Simulation summary

With r2SCAN+D3(BJ), we obtain for Ga8Te3Se5 (P3m1) (+1.5% biaxial strain in the (0001) plane) a strain energy per atom of 3.790 meV/atom and an average in-plane stress (σ_xx + σ_yy)/2 (tensile > 0) of 1.601 GPa.

Calculations on monoclinic zirconia (P21/c, #14) (-4.5% [001] uniaxial strain, lateral dimensions fixed) with MACE-MPA-0+D3(BJ) (machine-learned potential) yield a strain energy per atom of 14.77 meV/atom and a uniaxial tensile stress (negative in compression) of -8.571 GPa.

With r2SCAN, we obtain for calcium orthovanadate (Ca3V2O8) (C2/m, #12) (-2.25% [010] uniaxial strain, lateral dimensions fixed) a strain energy per atom of 3.664 meV/atom and a uniaxial tensile stress (negative in compression) of -3.629 GPa.

Calculations on Pb4CdS4Te (I4/m, #87) (uniaxial strain ∥ [100]: +1%) with MACE-MPA-0 (machine-learned potential) yield a strain energy per atom of -0.051 meV/atom and a uniaxial tensile stress (negative in compression) of 0.290 GPa.

With MACE-MPA-0 (machine-learned potential), we obtain for MnRuRhGe (F-43m) (-3% biaxial strain in the (001) plane) a strain energy per atom of 16.97 meV/atom and an average in-plane stress (σ_xx + σ_yy)/2 (tensile > 0) of -5.865 GPa.

Calculations on SrZnBiF (P4/nmm) (+1% biaxial strain in the (001) plane) with r2SCAN yield a strain energy per atom of 1.210 meV/atom and an average in-plane stress (σ_xx + σ_yy)/2 (tensile > 0) of 0.793 GPa.

Calculations on Mg2Sn5S5Se2 (R3m) (-2.4% biaxial strain in the (10-10) plane, other dimensions held) with MACE-MPA-0 (machine-learned potential) yield a strain energy per atom of 12.43 meV/atom and an average in-plane stress (σ_xx + σ_yy)/2 (tensile > 0) of -3.645 GPa.

Calculations on Pb9Sb8S21 (C2/c) (+2.25% shear strain between [100] and [010]) with r2SCAN yield a strain energy per atom of 0.882 meV/atom and a stress in shear of 0.466 GPa.

With SevenNet-0 (machine-learned potential), we obtain for TaP (Cmcm) (-2% biaxial strain in the (001) plane) (remark: doubtful: it relaxed to a cell whose proportions differ from the given one's by over 8%) a strain energy per atom of 6.220 meV/atom and an average in-plane stress (σ_xx + σ_yy)/2 (tensile > 0) of -3.322 GPa.

With MACE-MPA-0 (machine-learned potential), we obtain for Ti2Cu3Ag3 (Pmm2, #25) ((001) plane strained biaxially by +2.4%) a strain energy per atom of 9.507 meV/atom and an average in-plane stress (σ_xx + σ_yy)/2 (tensile > 0) of 3.957 GPa.

Calculations on Ni2AgCu5 (C2/m, #12) ((010) plane strained biaxially by -2%) with PBEsol (remark: doubtful) yield a strain energy per atom of 8.033 meV/atom.

Calculations on ordered SrAgP0.5Sb0.5 (P-6m2, #187) ((10-10) plane strained biaxially by +1.5%) with PBEsol yield a strain energy per atom of 3.169 meV/atom and an average in-plane stress (σ_xx + σ_yy)/2 (tensile > 0) of 1.328 GPa.

Calculations on ordered Pb2MgSe2.5Te0.5 (P-3m1, #164) ((11-20) plane strained biaxially by +1.2%) with PET-OMAD-S (machine-learned potential) yield a strain energy per atom of 2.043 meV/atom and an average in-plane stress (σ_xx + σ_yy)/2 (tensile > 0) of 1.007 GPa.

With r2SCAN+D3(BJ), we obtain for C2H6Cl5TaTe (Cmc21, #36) (applied [010]–[001] shear of +1.8%) a strain energy per atom of 0.101 meV/atom and a stress in shear of 0.106 GPa.

Calculations on hexagonal lanthanum oxide (P-3m1, #164) (+2% biaxial strain parallel to (11-20), zero out-of-plane strain) with PBEsol yield a strain energy per atom of 9.330 meV/atom and an average in-plane stress (σ_xx + σ_yy)/2 (tensile > 0) of 4.782 GPa.

Calculations on ordered Ti0.5Zr0.5O2 (C2/m, #12) (+3% [001] uniaxial strain, lateral dimensions fixed) with rigid-ion Morse (force field) yield a strain energy per atom of 9.207 meV/atom and a uniaxial tensile stress (negative in compression) of 6.528 GPa.

Calculations on MnZnGa4O8 (F-43m, #216) ((111) plane strained biaxially by -1%) with MACE-MPA-0 (machine-learned potential) yield a strain energy per atom of 2.155 meV/atom and an average in-plane stress (σ_xx + σ_yy)/2 (tensile > 0) of -3.156 GPa.

Calculations on Pd2Au8InSn (P-1) (-2.25% biaxial strain in the (001) plane) with PET-OMat-S (machine-learned potential) yield a strain energy per atom of 4.414 meV/atom and an average in-plane stress (σ_xx + σ_yy)/2 (tensile > 0) of -1.545 GPa.

With PET-OMat-S (machine-learned potential), we obtain for HfFe2Pd9 (P4/mmm, #123) ((110) plane strained biaxially by +1%) a strain energy per atom of 2.791 meV/atom and an average in-plane stress (σ_xx + σ_yy)/2 (tensile > 0) of 2.884 GPa.

Calculations on ordered InGa0.5Al0.5O3 (Cm, #8) ((010) plane strained biaxially by -0.5%) with SevenNet-0 (machine-learned potential) yield a strain energy per atom of 0.446 meV/atom and an average in-plane stress (σ_xx + σ_yy)/2 (tensile > 0) of -1.171 GPa.

Calculations on post-perovskite Fe2O3 (Cmcm) (-2.4% biaxial strain in the (010) plane) with PET-OMat-S (machine-learned potential) yield a strain energy per atom of 13.20 meV/atom and an average in-plane stress (σ_xx + σ_yy)/2 (tensile > 0) of -9.279 GPa.

With PET-OMat-S (machine-learned potential), we obtain for ScPdSn (P-62m, #189) (uniaxial strain ∥ [0001]: -1%) a strain energy per atom of 0.502 meV/atom and a uniaxial tensile stress (negative in compression) of -0.847 GPa.

Calculations on TaW3Mo4Ru4Pt4 (Immm) (-1.5% biaxial strain in the (001) plane) with HSE06 (remark: doubtful) yield a strain energy per atom of 12.56 meV/atom.

Calculations on chalcopyrite ZnSnAs2 (I-42d) (+2.4% uniaxial strain along [110], other dimensions held) with r2SCAN yield a strain energy per atom of 4.977 meV/atom and a uniaxial tensile stress (negative in compression) of 2.627 GPa.

Calculations on Li2MgSiS4 (I-4) (+2% biaxial strain in the (001) plane, other dimensions held) with PET-MAD-S 1.6 (machine-learned potential) yield a strain energy per atom of 4.256 meV/atom and an average in-plane stress (σ_xx + σ_yy)/2 (tensile > 0) of 1.608 GPa.

Calculations on IrNi5 (P-62m, #189) ((0001) plane strained biaxially by -1.5%) with MACE-MPA-0 (machine-learned potential) yield a strain energy per atom of 8.090 meV/atom and an average in-plane stress (σ_xx + σ_yy)/2 (tensile > 0) of -7.758 GPa.

With MACE-MPA-0 (machine-learned potential), we obtain for Pd7In (I4/mmm, #139) (uniaxial strain ∥ [001]: -3%) a strain energy per atom of 2.321 meV/atom and a uniaxial tensile stress (negative in compression) of -1.415 GPa.

With MACE-MPA-0 (machine-learned potential), we obtain for Au2GaSn2 (Cmc21, #36) (uniaxial strain ∥ [010]: -2.4%) a strain energy per atom of 1.496 meV/atom and a uniaxial tensile stress (negative in compression) of -0.756 GPa.

With EAM (force field), we obtain for Ni2Fe (P2/m, #10) (applied [010]–[001] shear of +5.4%) a strain energy per atom of 14.00 meV/atom and a stress in shear of 7.688 GPa.

With r2SCAN, we obtain for CuAgHgSnTe4 (I-4, #82) ((001) plane strained biaxially by +0.75%) a strain energy per atom of 0.731 meV/atom and an average in-plane stress (σ_xx + σ_yy)/2 (tensile > 0) of 0.541 GPa.

Calculations on vacancy-ordered double perovskite cesium hexachloroplatinate (uniaxial strain ∥ [110]: -0.8%) with WC yield a strain energy per atom of 0.127 meV/atom and a uniaxial tensile stress (negative in compression) of -0.188 GPa.

Calculations on Mg4CuGa (I422, #97) ((110) plane strained biaxially by +0.8%) with r2SCAN (remark: doubtful) yield a strain energy per atom of 0.694 meV/atom.